Compound	Case	Functional	Remark	Thermodynamically stable charge state with E_F at the valence band maximum of amorphous InGaZnO4 [e]	Charge state of lowest formation energy at the conduction band minimum of amorphous InGaZnO4 [e]
In substituting for Si near the a-SiO2/a-InGaZnO4 interface	0.3 Å deep in the a-SiO2 layer measured from interface 2, bonded to 4 O	r²SCAN	one site in one model; shallow levels aren't counted	0.00	-1